r²SCAN gives CrB-type ScSi in Cmcm, orthorhombic (absolute temperature 300 K) a median phonon mean free path for heat conduction of 53 nm, a median group velocity v_g of the heat carriers of 4.1 km s⁻¹ and a κ-weighted median phonon relaxation time of 12 ps.
r²SCAN gives Zn2CaTeO6 in R3, rhombohedral (absolute temperature 300 K) a median phonon mean free path for heat conduction of 15 nm, a median group velocity v_g of the heat carriers of 2.7 km s⁻¹ and a κ-weighted median phonon relaxation time of 5.3 ps.
r²SCAN+U gives sarcopside-type Co3P2O8 (absolute temperature 300 K) a median phonon mean free path for heat conduction of 24 nm, a median group velocity v_g of the heat carriers of 3.1 km s⁻¹ and a κ-weighted median phonon relaxation time of 6.7 ps.
r²SCAN gives SrGe3S4 in Pm, monoclinic (absolute temperature 600 K) a median phonon mean free path for heat conduction of 3.8 nm, a median group velocity v_g of the heat carriers of 1.9 km s⁻¹ and a κ-weighted median phonon relaxation time of 2.1 ps.
r²SCAN gives Ni5Al3 in Cmmm (at 600 K) a median phonon mean free path for heat conduction of 13 nm, a median group velocity v_g of the heat carriers of 3.6 km s⁻¹ and a κ-weighted median phonon relaxation time of 3.4 ps.
r²SCAN predicts that gallosilicate sodalite Ga3Na4Si3O12Cl (absolute temperature 300 K) has a median phonon mean free path for heat conduction of 84 nm, a median group velocity v_g of the heat carriers of 2.7 km s⁻¹ and a κ-weighted median phonon relaxation time of 23 ps.
r²SCAN gives LuGd7O12 in I2_12_12_1, orthorhombic (absolute temperature 600 K) a median phonon mean free path for heat conduction of 62 nm, a median group velocity v_g of the heat carriers of 2.6 km s⁻¹ and a κ-weighted median phonon relaxation time of 20 ps.
r²SCAN gives Zr2TiO6 in P42/mnm (at 300 K) a median phonon mean free path for heat conduction of 5.5 nm, a median group velocity v_g of the heat carriers of 3.8 km s⁻¹ and a κ-weighted median phonon relaxation time of 1.5 ps.